{"compound": "K2MgS5Sc2", "space_group": "R3m", "method": "r2SCAN+rVV10", "density [g/cm³]": 2.67, "energy above competing phases [meV/atom]": 34, "cohesive energy [eV/atom]": 4.70}
{"compound": "zircon-type NpO4Si", "method": "PBE", "largest atomic moment [μB]": 2.66, "magnetisation [T]": 0.45, "lead of parallel spins over the best other order [meV per magnetic atom]": 11}